First-principles data

HSE06 on r²SCAN+rVV10 geometries gives a free-standing Hf$_{0.5}$Zr$_{0.5}$O$_{2}$ slab (parent phase: monoclinic P21/c, orientation: (010), cation layers: 6) (alternating Hf and Zr planes, 2 H$_{2}$O adsorbed per 27 Å² cell on each surface) (remark: this method missed its lab check; sensitive to the arrangement of H; the k-mesh can miss a band edge) an ionization energy from the bulk VBM averaged over both surfaces of 6.74 eV.
one-shot HSE06 on r²SCAN+rVV10 orbitals and geometries gives an unsupported (100) nanosheet comprising 8 cationic layers of t-HfO$_{2}$ (P42/nmc) (orientation given for a 3.6 × 3.6 × 5.2 Å bulk cell, each surface carrying 3 adsorbed NH$_{3}$ per 37 Å²) (remark: not checked against measurements; some molecules are loosely bound and turn easily; sensitive to the arrangement of H; the k-mesh can miss a band edge) an ionisation potential referenced to the higher of the two faces' vacuum levels of 5.55 eV, an E$_{vac}$ − E$_{VBM}$ at the surface with the lower E$_{vac}$ of 5.49 eV, an electron affinity (E$_{vac}$ − E$_{C}$), higher-E$_{vac}$ face of 0.81 eV, an electron affinity χ at the face with the lower vacuum level of 0.75 eV and a computed band gap E$_{g}$ (counting any surface states) of 4.74 eV.
r²SCAN+rVV10 gives a free-standing (011) film of 8 cation layers cut from antipolar orthorhombic (Pbca) ZrO2 (indexed on a 10.1 × 5.3 × 5.1 Å cell, with 6 H2O taken up on each face per 74 Å² cell) (remark: the same calculation in HSE06 missed its lab check; sensitive to the arrangement of H; the k-mesh can miss a band edge) an ionization energy from the bulk VBM averaged over both surfaces of 6.00 eV.
r²SCAN+rVV10 gives a free-standing (110) film of 12 cation layers cut from zinc blende (F-43m) AlN (indexed on a 4.4 × 4.4 × 4.4 Å cell, bare) (remark: not checked against measurements; the k-mesh can miss a band edge) an ionisation energy (mean of both faces) of 5.87 eV, a χ (mean of both faces) of 2.59 eV and a computed band gap E$_{g}$ (counting any surface states) of 3.27 eV.
r²SCAN+rVV10 predicts that a (110) slab in vacuum with 12 cation layers cleaved from bulk rock-salt MgO (space group Fm-3m) (pristine surface) (remark: the same calculation in HSE06 missed its lab check; the k-mesh can miss a band edge) has an ionization energy from the bulk VBM averaged over both surfaces of 5.84 eV.
r²SCAN+rVV10 predicts that a free-standing brookite TiO$_{2}$ nanosheet with (010) faces and 8 cation layers (indices defined for lattice constants 9.2, 5.4, 5.1 Å, nothing adsorbed) (remark: the same calculation in HSE06 missed its lab check; the k-mesh can miss a band edge) has an ionization energy from the bulk VBM averaged over both surfaces of 7.45 eV.